HSE06 hybrid DFT predicts that a C_Si-Pt_Si pair in diamond cubic Si (space group Fd-3m) (charge -1, spin 1/2, about Cs symmetry, nucleus: Si with 3 Si at 2.37 Å and 1 Pt at 2.40 Å, 2.4 Å from the atom with the most spin) (remark: rough, as it's sensitive to the k-mesh; the isotropic part lacks core polarization) has a smallest-magnitude principal value of the ²⁹Si hyperfine tensor of -182 MHz, a median-magnitude eigenvalue of A(²⁹Si) of -183 MHz and a ²⁹Si A-tensor eigenvalue of greatest magnitude of -240 MHz.